First-principles data

Within PBE, a (112̄0)-oriented CdHgZn₂S₄ surface (P3m1, no. 156) (3.9 Å film) is found to have a conduction band minimum below the vacuum level of 3.51 eV. Within PBEsol, a (100)-oriented YMnAl surface (P4/nmm, no. 129) (8.4 Å film) is found to have an E_surf of 1.47 J/m^2. Within r2SCAN, a neutral Mg interstitial in Mg2SnSiN4 (Pc) (32-atom cell, from the pure elements) is found to have a ΔE_f of 3.47 eV. The (001) surface of In (indium) (Fm3̄m, no. 225) (11.7 Å film) was studied in PBE (remark: doubtful: it includes the strain energy of another functional's geometry), where its E_surf equals 0.29 J/m^2. In experiments on In (I4/mmm), the mean surface energy is 0.63 J/m² (generally measured just below melting point). a (112̄0)-oriented Cd₂Zn₃S₃Se₂ surface (R3m, no. 160) (7.9 Å film) was studied in LAK (remark: doubtful: it includes the strain energy of another functional's geometry), where its E_surf equals 0.42 J/m^2. a (101̄0)-oriented TiMoN₂ surface (P3̄m1, no. 164) (4.9 Å film) was studied in PBE (remark: doubtful: it includes the strain energy of another functional's geometry), where its E_surf equals 1.79 J/m^2. I substituting for Se (site 3 of 4) in Hf3ZrSe8 (P-3m1) (1 in 24) was studied in PBE+D3(BJ), where its lattice parameter a equals 3.720 Å, its lattice parameter c equals 24.49 Å, its mean distance between the dopant and its 3 nearest neighbours equals 2.961 Å and its change in average atomic volume equals 0.908 %. An Oᵢ⁰ center in Be₅ZnO₆ (Cm, no. 8) (36-atom cell) was studied in PBE0+D4, where its calculated largest energy gap near the Fermi level equals 7.426 eV and its calculated electronic gap between occupied and empty levels equals 7.426 eV. The (001) surface of GeSb (germanium antimonide) (Fm3̄m, no. 225) (11.4 Å film) was studied in optB88-vdW, where its N(E) within ~0.2 eV of E_F equals 0.459 states/eV per atom. A V_Ta⁰ center in Ta₂NbIr (Fm3̄m, no. 225) (32-atom cell) was studied in r²SCAN+rVV10, where its N(E) within ~0.4 eV of E_F equals 0.633 states/eV per atom. A Ni_Pd center in PdGa₅ (I4/mcm, no. 140) (1 in 4) was studied in PBEsol (remark: doubtful), where its N(E) within ~0.4 eV of E_F equals 0.244 states/eV per atom. Within r2SCAN, WMo₃N₄ (P3̄m1, no. 164) is found to have a lattice parameter a of 2.847 Å and a lattice parameter c of 11.47 Å. Within PBE, alpha-tin (Fd3̄m, no. 227) is found to have a bulk modulus of 36 GPa. In experiments on it, the bulk modulus is 42.6 GPa (α (diamond cubic)). Within PBE, the (0001) surface of GaAlO3 (R-3) (17.7 Å film) is found to have a conduction band minimum below the vacuum level of 2.74 eV. Within PBE, Al₂PSb (Pm, no. 6) is found to have a mean atomic volume of 25.1 Å3/atom. MoSeTe (Pmn2₁, no. 31) was studied in r²SCAN+rVV10, where its N(E) within ~0.4 eV of E_F equals 0.304 states/eV per atom. Within LDA, the (110) surface of rock-salt HfC (Fm-3m) (9.7 Å film) (remark: doubtful) is found to have a N(E_F) of 0.336 states/eV per atom. Within HSEsol, a sheet of CrBr2Cl is found to have a conduction band minimum below the vacuum level of 4.35 eV. a (112̄0)-oriented ScGaAlN₃ surface (P3m1, no. 156) (9.2 Å film) was studied in HSEsol, where its calculated minimum direct band gap equals 2.102 eV. Within PBEsol, a (001)-oriented fcc nickel surface (8.8 Å film) is found to have a N(E) within ~0.2 eV of E_F of 1.757 states/eV per atom, a near-E_F spin polarization of -79.99 % and a maximum atom-resolved spin moment of 0.781 μB. a (0001)-oriented magnesium metasilicate ilmenite surface (13.7 Å film) was studied in RPBE+D3 (remark: doubtful: it includes the strain energy of another functional's geometry), where its E_surf equals 1.49 J/m^2. Within rVV10, a sheet of SnGeSe2 (Pmc21) (2 layers) is found to have a cleavage energy of 0.55 J/m^2. Within PBE, a 2D slab of In₃AlGa₂S₃Se₃ (remark: doubtful) is found to have a conduction band minimum below the vacuum level of 4.16 eV. A Zn_Al center in Ag₂GaAlO₄ (P3̄m1, no. 164) (1 in 4) was studied in PET-OMat-S (machine-learned potential), where its ΔE_sub equals 4.92 eV.